Within r2SCAN+rVV10, monoclinic Mg3Si4O12 [#9] is found to have a mean Bader basin volume V_Bader of Mg of 4.5 Å3, a mean Bader basin volume V_Bader of Si of 2.8 Å3 and a mean Bader basin volume V_Bader of O of 16.3 Å3. Within r2SCAN, monoclinic Bi2Ti3Zr2 [#12] is found to have a second-order elastic constant C11 of 149 GPa, a second-order elastic constant C12 of 72.4 GPa, a second-order elastic constant C13 of 57.7 GPa, a second-order elastic constant C22 of 133 GPa, a second-order elastic constant C23 of 78.6 GPa and a second-order elastic constant C33 of 151 GPa. monoclinic In3Pt2Ba2 [#12] was studied in r2SCAN, where its ρλ figure of merit along the worst transport axis equals 34.0 ×10⁻¹⁶ Ω m². monoclinic CoAsTe [#14] was studied in r2SCAN, where its D(E_F) with spin-orbit interaction equals 0.12 per eV per atom. Sc4HfCo5 [P4/mmm] was studied in r2SCAN, where its imaginary part of the interband dielectric function at 0.5 eV equals 23, its imaginary part of the interband dielectric function at 0.75 eV equals 19, its imaginary part of the interband dielectric function at 1 eV equals 16, its imaginary part of the interband dielectric function at 1.25 eV equals 13, its imaginary part of the interband dielectric function at 1.5 eV equals 13 and its imaginary part of the interband dielectric function at 2 eV equals 14. orthorhombic IrSmSb [#62] was studied in r2SCAN, where its real permittivity ε′ at 633 nm equals 2.6 and its imaginary permittivity ε″ at 633 nm equals 13. Within r2SCAN, orthorhombic Zn3Ca2Ge [#69] is found to have a volume of 21 Å3/atom. Within r2SCAN, monoclinic HfHgGeO5 [#15] is found to have an average Hg Bader charge of 1.12 e, an average Hf Bader charge of 2.79 e, an average Ge Bader charge of 2.49 e and an average O Bader charge of -1.28 e. hexagonal SnAuLa [#194] was studied in r2SCAN, where its real permittivity ε′ at 633 nm equals 1.6 and its imaginary permittivity ε″ at 633 nm equals 14. hexagonal Ir3VZr2 [#194] was studied in r2SCAN, where its volume equals 17 Å3/atom. rhombohedral HgBHS [#160] was studied in HSE06, where its calculated SOC-corrected band gap equals 0.00 eV. cubic GaMgSc2 [#225] was studied in r2SCAN, where its λ_dip (reflectance) equals 390 nm and its reflectance at the dip equals 46 %. Within r2SCAN, orthorhombic AlZn2Pt3 [#65] is found to have a G of 80.0 GPa, a Young's modulus (Y) of 212 GPa, a Poisson's ratio ν of 0.32, a calculated density of 14.5 g/cm3, an incompressibility K of 199 GPa and a universal anisotropy factor A_U of 0.38. monoclinic TiMnCaSrO6 [#4] was studied in r2SCAN+U, where its mean Bader basin volume V_Bader of Sr equals 14.8 Å3, its mean Bader basin volume V_Bader of Ca equals 11.4 Å3, its mean Bader basin volume V_Bader of Mn equals 6.5 Å3, its mean Bader basin volume V_Bader of Ti equals 6.7 Å3 and its mean Bader basin volume V_Bader of O equals 12.0 Å3. orthorhombic ZnNiLaCa [#38] was studied in r2SCAN, where its nearest-neighbour Ni–Zn distance equals 2.57 Å, its nearest-neighbour La–Ni distance equals 2.95 Å and its nearest-neighbour Ca–Zn distance equals 3.02 Å. Within r2SCAN+rVV10 shifted to the HSE06 gap, triclinic AgBSe2 [#2] is found to have a calculated absorption onset energy minus bandgap of 0.20 eV, a lowest photon energy with direct absorption coefficient α_dir ≥ 10 μm⁻¹ of 2.61 eV, a direct optical absorption coefficient α at λ = 589 nm of 0.00 per μm and an ideal solar cell efficiency for a 0.5 μm thick absorber with direct absorption only of 10.8 %.